Simulation summary

According to RPBE//rev-vdW-DF2, the reaction Ir(MeCp)(cod)* → Ir(cod)* + (MeCp)* on Ir(111) (cod: 1,5-cyclooctadiene) (remark: the saddle is mainly another motion than the bond's breaking; the reactant is unbound in this method, so this means little) has an activation energy (Ea) relative to the adsorbed reactant state of 1.23 eV.

According to optB88-vdW//rev-vdW-DF2, the reaction (MeCp)* → cyclo[C(CH2)CHCHCHCH]* + H* on Si-terminated PtSi(011) (axes b < a < c) (remark: the same calculation in rev-vdW-DF2 missed its lab check; the barrier may be too low, as DFT didn't follow the whole path) has an activation energy (Ea) relative to the adsorbed reactant state of 0.80 eV.

According to rev-vdW-DF2, O elimination from cyclo[C(CH₂CH₃)(O)CHCHCHCH]* to give (EtCp)* + O* on Mo(110) (remark: this method missed its lab check) has an activation energy (Ea) relative to the adsorbed reactant state of 0.25 eV.

At the RPBE//rev-vdW-DF2 level, the NiSi₂(111) surface reaction SiH₃N(C(CH₃)(NCH(CH₃)₂))(CH(CH₃)₂) → iPr-amd + SiH₃ (Si termination, all species adsorbed) (iPr-amd: N,N'-diisopropylacetamidinate) (remark: the reactant is unbound in this method, so this means little) shows an activation energy (Ea) relative to the adsorbed reactant state of 0.83 eV.

At the optB88-vdW//rev-vdW-DF2 level, SiI₃CH₃(a) → SiI₂CH₃(a) + I(a) on the Cu(111) facet (remark: the same calculation in rev-vdW-DF2 missed its lab check) shows an activation energy (Ea) relative to the adsorbed reactant state of 0.08 eV and an apparent activation barrier, referenced to the gas-phase reactant of -0.86 eV.

According to r2SCAN+rVV10//rev-vdW-DF2, the decomposition of chemisorbed or physisorbed CH₃NCH₂CHN(CH₃)CH₃ to surface-bound CH₃NCH₂CHN(CH₂)CH₃ and H on Ni/Si-terminated NiSi(111) (remark: the same calculation in rev-vdW-DF2 missed its lab check) has an activation energy (Ea) relative to the adsorbed reactant state of 1.20 eV.

At the r2SCAN+rVV10//rev-vdW-DF2 level, the reaction Ti(CH3CH(CH3)O)2N* → Ti(CH3CH(CH3)O)2* + N* on N/Ti-terminated TiN(100) (remark: the same calculation in rev-vdW-DF2 missed its lab check) shows an activation energy (Ea) relative to the adsorbed reactant state of 2.90 eV.

According to optB88-vdW//rev-vdW-DF2, the SiO(a) → O(a) + Si(a) dissociation step on the Al/Co-terminated CoAl(110) facet (remark: the same calculation in rev-vdW-DF2 missed its lab check) has an activation energy (Ea) relative to the adsorbed reactant state of 0.35 eV and an apparent activation barrier, referenced to the gas-phase reactant of -2.36 eV.

According to RPBE//rev-vdW-DF2, the reaction Ta(NH3)I4* → TaI4* + NH3* on N-terminated ε-TaN(10-11) has an activation energy (Ea) relative to the adsorbed reactant state of 0.41 eV.

According to r2SCAN+rVV10//rev-vdW-DF2, the reaction acac* → CH3C(O)CHC(CH2)O* + H* on Al-terminated θ-CuAl2(001) (acac: acetylacetonate) (remark: the same calculation in rev-vdW-DF2 missed its lab check; the surface itself rearranges) has an activation energy (Ea) relative to the adsorbed reactant state of 1.30 eV.

According to rev-vdW-DF2, Al(CH₃)₂F(a) → Al(CH₃)₂(a) + F(a) on the W(110) facet (remark: this method missed its lab check; a bond is so stretched that an adsorbate may be little more than its pieces) has an activation energy (Ea) relative to the adsorbed reactant state of 0.72 eV.

At the optB88-vdW//rev-vdW-DF2 level, the reaction CH2N* → HCN* + H* on Si/Ti-terminated C54-TiSi2(131) (axes a < b < c) (remark: the same calculation in rev-vdW-DF2 missed its lab check) shows an activation energy (Ea) relative to the adsorbed reactant state of 1.20 eV.

At the rev-vdW-DF2 level, the cleavage of cyclo[CH(SiCl₂)CHCHCHCH]* to give C5H5* and SiCl₂* over Si-terminated IrSi(011) (unit cell with b < a < c) (remark: this method missed its lab check) shows an activation energy (Ea) relative to the adsorbed reactant state of 1.12 eV.

According to r2SCAN+rVV10//rev-vdW-DF2, MoO(NH)(OH)Cl₂* → MoO(NH)Cl₂* + OH* on the Mo/N-terminated β-Mo₂N(001) surface (remark: the same calculation in rev-vdW-DF2 missed its lab check) has an activation energy (Ea) relative to the adsorbed reactant state of 0.65 eV.

According to rev-vdW-DF2, CH₃C(ads) → CH₂C(ads) + H(ads) on hexagonal MoSi₂(10-11) (Si termination) (remark: this method missed its lab check) has an activation energy (Ea) relative to the adsorbed reactant state of 0.42 eV.

At the optB88-vdW//rev-vdW-DF2 level, the reaction Sc(CH3CH(CH2)CH3)Br2* → Sc(CH3C(CH2)CH3)Br2* + H* on Al/Sc-terminated Al3Sc(111) (remark: the same calculation in rev-vdW-DF2 missed its lab check; the barrier may be too low, as DFT didn't follow the whole path) shows an activation energy (Ea) relative to the adsorbed reactant state of 0.58 eV.

At the r2SCAN+rVV10//rev-vdW-DF2 level, the decomposition of chemisorbed or physisorbed NHCH₂CH₂N to surface-bound NCH₂CH₂N and H on Al/Ni-terminated NiAl(110) (remark: the same calculation in rev-vdW-DF2 missed its lab check) shows an activation energy (Ea) relative to the adsorbed reactant state of 1.06 eV.

At the RPBE//rev-vdW-DF2 level, the reaction Ti(cyclo[CCHCHCHCH])(N(CH3)2)3* → Ti(N(CH3)2)3* + cyclo[CCHCHCHCH]* on Al-terminated γ-TiAl(110) (remark: may include the slab's own magnetism; a lower path, on which other bonds change too, may exist; the barrier may be too low, as DFT didn't follow the whole path) shows an activation energy (Ea) relative to the adsorbed reactant state of 0.70 eV.

At the RPBE//rev-vdW-DF2 level, N₂(a) → 2 N(a) over Rh(111) predosed with Cl to 7.0 atoms/nm² (slab cell with a surface area of 1.01 nm²) (remark: the layer rearranges into a higher form than its reference, and a lower one may exist) shows an activation energy (Ea) relative to the adsorbed reactant state of 4.02 eV, a reverse Ea relative to isolated adsorbed products of 2.07 eV and an apparent activation barrier, referenced to the gas-phase reactant of 4.07 eV.

At the r2SCAN+rVV10//rev-vdW-DF2 level, the surface reaction Hf(HCl)(NH₂)Cl₃_ads → Hf(NH₂)Cl₃_ads + HCl_ads at the Hf/N-terminated (100) surface of HfN (remark: the same calculation in rev-vdW-DF2 missed its lab check; the program warned about an electronic state; freeing the products takes more than this barrier; a reactant or product has no intact minimum) shows an activation energy (Ea) relative to the adsorbed reactant state of 0.26 eV.

At the r2SCAN+rVV10//rev-vdW-DF2 level, the reaction CH3CH2CH3* → CH3CH2CH2* + H* on Co(0001) (remark: the same calculation in rev-vdW-DF2 missed its lab check) shows an activation energy (Ea) relative to the adsorbed reactant state of 0.94 eV and an apparent activation barrier, referenced to the gas-phase reactant of 0.51 eV.

At the RPBE//rev-vdW-DF2 level, the reaction Ni(iPr-amd)* → Ni(CH3CH(CH3)NC(CH3)NC(CH3)CH3)* + H* on Ni-terminated δ-Ni2Si(100) (axes b < a < c) (iPr-amd: N,N'-diisopropylacetamidinate) shows an activation energy (Ea) relative to the adsorbed reactant state of 0.25 eV.

At the r2SCAN+rVV10//rev-vdW-DF2 level, Al(CH₃CH(CH₂)CH₃)2Cl* → Al(CH₃CH(CH₂)CH₃)2* + Cl* on the Al-terminated RuAl(100) surface (remark: the same calculation in rev-vdW-DF2 missed its lab check; the top lies below the separated reactants or products) shows an activation energy (Ea) relative to the adsorbed reactant state of 0.60 eV and an apparent activation barrier, referenced to the gas-phase reactant of -1.56 eV.

At the optB88-vdW//rev-vdW-DF2 level, CH₂C* -> CHC* + H* on RhSi(011) with the MnP structure, Si-terminated, in the b < a < c setting (remark: the same calculation in rev-vdW-DF2 missed its lab check) shows an activation energy (Ea) relative to the adsorbed reactant state of 1.20 eV.